{"formula": "Ag2GeSSe2", "sg": "Cmc2_1, #36", "xc": "PET-OMAD-S (machine-learned potential)", "bulk modulus [GPa]": 50}
{"formula": "SrSn2Se3", "sg": "Immm, #71", "xc": "PET-OMAD-S (machine-learned potential)", "bulk modulus [GPa]": 47}
{"formula": "BaGa", "sg": "P-1", "xc": "SevenNet-0 (machine-learned potential)", "bulk modulus [GPa]": 20}
{"formula": "Co5PbGe", "sg": "P4/mmm, #123", "xc": "MACE-MPA-0 (machine-learned potential)", "bulk modulus [GPa]": 151}
{"formula": "Ta2FeIr3", "sg": "Cmmm", "xc": "r²SCAN", "bulk modulus [GPa]": 312}
{"formula": "TaGe2 (tantalum digermanide)", "sg": "Pnma, #62", "xc": "MACE-MPA-0 (machine-learned potential)", "bulk modulus [GPa]": 171}
{"formula": "PdRu8", "sg": "I4/mmm, #139", "xc": "HSE06", "bulk modulus [GPa]": 323}
{"formula": "Y2Ni2O7", "sg": "Fd-3m, #227", "xc": "PET-OMAD-S (machine-learned potential)", "bulk modulus [GPa]": 201}
{"formula": "ZnInPTe", "sg": "R3m", "xc": "r²SCAN", "bulk modulus [GPa]": 59}
{"formula": "Mn2CdGa", "sg": "P4/mmm, #123", "xc": "SevenNet-l3i5 (machine-learned potential)", "bulk modulus [GPa]": 80}
{"formula": "MgTaPd6", "sg": "P4/mmm, #123", "xc": "HSE06", "bulk modulus [GPa]": 168}
{"formula": "TaRh2Co", "sg": "Ama2, #40", "xc": "r²SCAN", "bulk modulus [GPa]": 279}
{"formula": "HfZr5S6", "sg": "P-62m", "xc": "r²SCAN", "bulk modulus [GPa]": 124}
{"formula": "Cd3S2Te", "sg": "P6_3mc, #186", "xc": "Stillinger-Weber (force field)", "bulk modulus [GPa]": 53}
{"formula": "RuPtNi4Si6", "sg": "Pmm2, #25", "xc": "SevenNet-l3i5 (machine-learned potential)", "remark": "doubtful: it relaxed to a cell whose proportions differ from the given one's by over 8%", "bulk modulus [GPa]": 197}
{"formula": "Ga8N7Sb", "sg": "I-42m, #121", "xc": "PET-OMat-S (machine-learned potential)", "bulk modulus [GPa]": 132}
{"formula": "Rh2Zn3Pt3", "sg": "C222, #21", "xc": "PBEsol", "bulk modulus [GPa]": 217}
{"formula": "Sc3Au2Zn", "sg": "P4/mmm, #123", "xc": "PBEsol", "bulk modulus [GPa]": 104}
{"formula": "Ag7Pb3", "sg": "C2/m", "xc": "SevenNet-0 (machine-learned potential)", "bulk modulus [GPa]": 53}
{"formula": "Ta5WCo6", "sg": "Immm, #71", "xc": "r²SCAN", "remark": "doubtful: a missing or small moment may come from starting with too little spin, or none", "bulk modulus [GPa]": 248}
{"formula": "HfTiNi", "sg": "Pnma, #62", "xc": "r²SCAN", "bulk modulus [GPa]": 146}
{"formula": "ZnHg2S2Se", "sg": "C2, #5", "xc": "vdW-DF2", "remark": "doubtful: it relaxed to a cell whose proportions differ from the given one's by over 8%", "bulk modulus [GPa]": 21}
{"formula": "NiFe6Ge6", "sg": "Immm, #71", "xc": "MACE-MPA-0 (machine-learned potential)", "bulk modulus [GPa]": 127}
{"formula": "Ta2V3Rh", "sg": "R-3m, #166", "xc": "SevenNet-0 (machine-learned potential)", "bulk modulus [GPa]": 217}
{"formula": "Au8In", "sg": "I4/mmm", "xc": "PET-OMat-S (machine-learned potential)", "bulk modulus [GPa]": 124}
{"formula": "B2 TiRu", "sg": "Pm-3m", "xc": "r²SCAN", "bulk modulus [GPa]": 230}
{"formula": "Ca2Cu3AlGa4", "sg": "P-4m2, #115", "xc": "PET-OMat-S (machine-learned potential)", "bulk modulus [GPa]": 66}
{"formula": "LiTaSe3", "sg": "Pnma, #62", "xc": "MACE-MPA-0+D3(BJ) (machine-learned potential)", "remark": "doubtful: it relaxed to a cell whose proportions differ from the given one's by over 8%", "bulk modulus [GPa]": 40}
{"formula": "CuTa2Sb3", "sg": "P-4m2", "xc": "MACE-MPA-0 (machine-learned potential)", "bulk modulus [GPa]": 146}
{"formula": "WTiCSi", "sg": "R3m, #160", "xc": "PET-MAD-S 1.6 (machine-learned potential)", "bulk modulus [GPa]": 199}
{"formula": "Cu3FePdNi3", "sg": "P4mm", "xc": "EAM (force field)", "bulk modulus [GPa]": 136}
{"formula": "CsAgCdTe2", "sg": "I-4m2, #119", "xc": "PBEsol", "bulk modulus [GPa]": 24}